Si(100)-(2×1), with one OH and one H on each dimer, and every OH on the same side of the row, then modified (OH replaced by F: 3.4 per nm²), recoil ejection of SiF from the surface, kick along the outward normal to the group SiF as a whole, which has 3 Si-Si bonds to the surface and whose Si lies 1.51 Å below the highest atom, 1.18 nm² cell at 0 K, one trajectory after a recoil of 8.666 eV
functional: r2SCAN molecular dynamics
outward normal displacement Δz of SiF at 8.8 fs: 0.51 Å
outward normal displacement Δz of SiF at 19.3 fs: 1.06 Å
outward normal displacement Δz of SiF at 29.8 fs: 1.50 Å
outward normal displacement Δz of SiF at 44.8 fs: 2.03 Å
outward normal displacement Δz of SiF at 61.3 fs: 2.54 Å
outward normal displacement Δz of SiF at 79.3 fs: 3.03 Å

gas-phase ion-pair formation e⁻ + Mg(EtCp)(OH) → Mg(OH)⁺ + EtCp⁻ + e⁻
functional: CCSD(T)//ωB97X-D3(BJ)
remark: not checked against measurements
0 K thermochemical limit for the reaction: 9.17 eV

amorphous indium zinc oxide with an atomic In:Zn ratio of 5:1, Zn atom (bonded to 4 O; 2.34 Å from the defect) at interstitial H (charge +1; as a hydroxyl; nearest metals Zn at 2.3 Å, Zn at 2.3 Å, In at 2.5 Å, In at 2.6 Å and In at 2.7 Å)
functional: r²SCAN
remark: such values missed their lab check; a learned potential made the glass
⁶⁷Zn C_Q: 16.9 MHz
asymmetry parameter η of the electric field gradient tensor: 0.58

decomposition of surface-bound HCOOH to surface-bound CHOH and O on Ir(211) with 1.8 coadsorbed CH₂CHCH₂ per nm², 1.09 nm² cell
functional: harmonic transition-state theory on optB88-vdW//rev-vdW-DF2
remark: the same calculation in rev-vdW-DF2 missed its lab check on clean surfaces' barriers; any barrier to entering the layer is left out
log₁₀ of the reaction probability per gas-surface collision at 300 °C, without blocking by the layer: -1.2

β-Si₃N₄(0001) surface with initial F and NH coverages of 6.0 and 6.0 nm⁻², respectively, after uptake of 2.7 HF per nm², removal of one surface atom as NH3(g), 1.50 nm² cell
functional: RPBE//r2SCAN+rVV10
remark: not checked against measurements; a rebuilt layer, which a real surface needn't reach; an upper bound
lowest removal energy found among the sites, with any ligands supplied by the surface: 0.34 eV

metathesis reaction TaI₅ + GeH₄ → TaHI₄ + GeH₃I in the gas phase
functional: transition-state theory with Eckart tunneling on ωB97M-V//ωB97X-D3(BJ)
remark: not checked against measurements
log₁₀ of the rate coefficient in cm³ molecule⁻¹ s⁻¹ at 100 °C in the high-pressure limit: -23.8
log₁₀ of the rate coefficient in cm³ molecule⁻¹ s⁻¹ at 200 °C in the high-pressure limit: -21.6
log₁₀ of the rate coefficient in cm³ molecule⁻¹ s⁻¹ at 300 °C in the high-pressure limit: -20.1
log₁₀ of the rate coefficient in cm³ molecule⁻¹ s⁻¹ at 400 °C in the high-pressure limit: -19.1

hydrolysis of the Si–N bond in the silicon nitride cluster model SiF₃-N(SiH₃)₂ by water in aqueous solution, 6 further explicit waters, in pure water, an alternative to the lowest path found, associative path
functional: r2SCAN-D4/SMD//B3LYP-D4
remark: this method missed its lab check; ωB97M-V's Si-N barriers are far below those from measured etch rates
maximum Gibbs energy rise from the reactants or any minimum to a later transition state at 25 °C: 38.8 kJ/mol

rutile SnO2 (P42/mnm), Ca on Sn's site, net spin 1 μB at charge -1 and 0 μB at charge -2
functional: HSE06 + one-dimensional multiphonon theory
remark: the carrier changes its orbital on the way; other routes probably dominate; such values missed their lab check badly, and real capture can be far faster
electron capture cross section by direct multiphonon emission at 300 K for the defect in charge state -1: 8.7e-22 cm²
electron capture cross section by direct multiphonon emission at 150 K for the defect in charge state -1: 2.1e-22 cm²
electron capture cross section by direct multiphonon emission at 450 K for the defect in charge state -1: 1.6e-21 cm²
nonradiative electron capture coefficient at 300 K, direct multiphonon emission, for a center initially in charge state -1: 2.1e-14 cm³/s
activation energy of the electron capture cross-section near 300 K, charge state -1: 0.05 eV